DFT (r2SCAN) predicts that an In atom (bonded to 5 O; to 6 O without the defect; 2.41 Å from the defect) at an O vacancy holding one H (charge +1; as H on metal; the missing O was bonded to 2 In and 1 Ga; nearest metals Ga at 1.9 Å, In at 2.0 Å, In at 2.4 Å, Ga at 3.3 Å and Zn at 3.4 Å) in melt-quenched amorphous InGaZnO₄ (quench rate 3 K/ps) (remark: not checked against measurements; a learned potential made the glass; without the cell's charged background, about 0.2 eV higher per unit of positive charge; with the core hole its sign may differ) has an In 1s binding energy shift in the initial-state approximation, relative to the In mean in the pristine film of 0.35 eV and an In 1s binding energy shift in the initial-state approximation, relative to the same atom without the defect of 0.36 eV.